First-principles data

Formula; Symmetry; Theory; Drude plasma frequency [eV]; vF,rms [×10⁵ m/s]; λ × ρ0 [×10⁻¹⁶ Ω m²]; Minimum unscreened plasma frequency [eV]; Highest plasma frequency ωp in any direction [eV]; Product of resistivity and electron mean free path along the most favourable axis [×10⁻¹⁶ Ω m²]
La3RuSi2; Pnma; DFT (r2SCAN); 1.73; 2.09; 37.3; 0.97; 2.55; 18.1
ScHf₂N₃; P3̄m1; DFT (r2SCAN); 6.95; 9.24; 9.71; 6.28; 7.26; 8.93